First-principles data

compound, system, method, remark, "Sn 3d5/2 binding energy (referenced to the vacuum level of the adsorbate-free surface, calibrated to one measured line) [eV]"
wurtzite ZnO(10-10) hydroxylated to 3.0 terminal and 3.0 bridging OH plus 3.0 adsorbed H2O per nm², "Sn atom (in C6H18N3Sn; bonded to 3 N, and to 2 O of the surface) of the adsorbed product of the step O-H* + Sn(NMe2)4 → O-Sn(NMe2)3* + HNMe2, surface coverage 0.75 nm⁻²", PBEsol ΔSCF on r2SCAN+rVV10 geometries, "its lab check passed, but had no case like this; its calibration, in a metal, may not carry over; the product may have lower forms", 490.76
"Ge(100)-(2×1), with one H on each dimer atom", "Sn atom (in C6H18N3Sn; bonded to 3 N, and to Ge of the surface) of the adsorbed product of the step Ge-H* + Sn(NMe2)4 → Ge-Sn(NMe2)3* + HNMe2, coverage 0.78 per nm²", r2SCAN ΔSCF on r2SCAN+rVV10 geometries, "its lab check passed, but had no case like this; its calibration, in a metal, may not carry over; the product may have lower forms", 490.13